When orthorhombic CsMgAuS2 in Cmme is calculated with r2SCAN+rVV10, the V_zz(Cs) is 2.95 ×10²¹ V/m², the η of the EFG at Cs is 0.43, the Cs NQCC (absolute value) is 0.245 MHz, the maximum cesium nuclear quadrupole resonance (NQR) frequency is 0.052 MHz, the V_zz(Mg) is 1.37 ×10²¹ V/m² and the η of the EFG at Mg is 0.22.
We ran r2SCAN meta-GGA on Am2CrGa6 in Fm-3m and found that its V_zz(Am) is 0.00 ×10²¹ V/m², its V_zz(Cr) is 0.00 ×10²¹ V/m², its V_zz(Ga) is -0.72 ×10²¹ V/m², its η of the EFG at Ga is 0.00, its Ga NQCC (absolute value) is 2.98 MHz and its maximum gallium nuclear quadrupole resonance (NQR) frequency is 1.49 MHz.
We ran r2SCAN+rVV10 on Cs2Yb2BiAs in P4mm and found that its V_zz(Bi) is 16.1 ×10²¹ V/m², its η of the EFG at Bi is 0.00, its Bi NQCC (absolute value) is 164 MHz, its maximum bismuth nuclear quadrupole resonance (NQR) frequency is 27.4 MHz, its V_zz(As) is 2.36 ×10²¹ V/m² and its η of the EFG at As is 0.00.
When triclinic C26H34Ag2N10O6 in P-1 is calculated with r2SCAN+rVV10, the V_zz(Ag) is 10.7 ×10²¹ V/m² and the η of the EFG at Ag is 0.46.
We ran r2SCAN+rVV10 on monoclinic ZrF4·3H2O in P21/c and found that its V_zz(Zr) is 7.28 ×10²¹ V/m², its η of the EFG at Zr is 0.96, its Zr NQCC (absolute value) is 31.0 MHz and its maximum zirconium nuclear quadrupole resonance (NQR) frequency is 8.25 MHz.
When hexagonal Sc6PtSe2 in P-62m is calculated with r2SCAN meta-GGA, the V_zz(Se) is -4.91 ×10²¹ V/m² and the η of the EFG at Se is 0.00.
We ran r2SCAN meta-GGA on FeRh12B6 in Im-3 and found that its V_zz(Fe) is 0.00 ×10²¹ V/m², its V_zz(Rh) is -2.83 ×10²¹ V/m², its η of the EFG at Rh is 0.41, its V_zz(B) is -0.39 ×10²¹ V/m², its η of the EFG at B is 0.88 and its B NQCC (absolute value) is 0.382 MHz.
We ran r2SCAN meta-GGA on MgZrAu4 in Cmmm and found that its V_zz(Mg) is 0.30 ×10²¹ V/m², its η of the EFG at Mg is 0.21, its Mg NQCC (absolute value) is 1.44 MHz, its maximum magnesium nuclear quadrupole resonance (NQR) frequency is 0.427 MHz, its V_zz(Zr) is -3.37 ×10²¹ V/m² and its η of the EFG at Zr is 0.66.
We ran r2SCAN+rVV10 on trigonal CaLaN in P3m1 and found that its V_zz(Ca) is -1.83 ×10²¹ V/m², its η of the EFG at Ca is 0.00, its Ca NQCC (absolute value) is 1.81 MHz, its maximum calcium nuclear quadrupole resonance (NQR) frequency is 0.388 MHz, its V_zz(La) is -14.9 ×10²¹ V/m² and its η of the EFG at La is 0.00.
We ran r2SCAN meta-GGA on MnNi14Al in P4/mmm and found that its V_zz(Mn) is -0.43 ×10²¹ V/m², its η of the EFG at Mn is 0.00, its Mn NQCC (absolute value) is 3.40 MHz, its maximum manganese nuclear quadrupole resonance (NQR) frequency is 1.02 MHz, its V_zz(Al) is -0.12 ×10²¹ V/m² and its η of the EFG at Al is 0.00.
When monoclinic LiTlCdSe3 in Cm is calculated with r2SCAN+rVV10, the V_zz(Li) is -0.049 ×10²¹ V/m², the η of the EFG at Li is 0.94, the Li NQCC (absolute value) is 0.048 MHz, the maximum lithium nuclear quadrupole resonance (NQR) frequency is 0.027 MHz, the V_zz(Tl) is -13.7 ×10²¹ V/m² and the η of the EFG at Tl is 0.56.
When triclinic Ti6CBr12 in P-1 is calculated with r2SCAN+U+rVV10, the V_zz(C) is 0.90 ×10²¹ V/m² and the η of the EFG at C is 0.82.
When PrNi2Si2 in I4/mmm is calculated with r2SCAN meta-GGA, the V_zz(Ni) is 0.15 ×10²¹ V/m², the η of the EFG at Ni is 0.00, the Ni NQCC (absolute value) is 0.591 MHz, the maximum nickel nuclear quadrupole resonance (NQR) frequency is 0.295 MHz, the V_zz(Si) is 3.05 ×10²¹ V/m² and the η of the EFG at Si is 0.00.
We ran r2SCAN+rVV10 on La4GaBiN in Cmcm and found that its V_zz(Ga) is -3.61 ×10²¹ V/m², its η of the EFG at Ga is 0.21, its Ga NQCC (absolute value) is 14.9 MHz, its maximum gallium nuclear quadrupole resonance (NQR) frequency is 7.51 MHz, its V_zz(Bi) is 14.4 ×10²¹ V/m² and its η of the EFG at Bi is 0.68.
When cubic La4RuCd in F-43m is calculated with r2SCAN meta-GGA, the V_zz(Ru) is 6.48 ×10²¹ V/m², the η of the EFG at Ru is 0.00, the Ru NQCC (absolute value) is 72.1 MHz, the maximum ruthenium nuclear quadrupole resonance (NQR) frequency is 21.6 MHz, the V_zz(Cd) is -0.97 ×10²¹ V/m² and the η of the EFG at Cd is 0.00.
We ran r2SCAN meta-GGA on Sr3In3Al2 in C2/m and found that its V_zz(Al) is 0.45 ×10²¹ V/m², its η of the EFG at Al is 0.58, its Al NQCC (absolute value) is 1.60 MHz and its maximum aluminum nuclear quadrupole resonance (NQR) frequency is 0.452 MHz.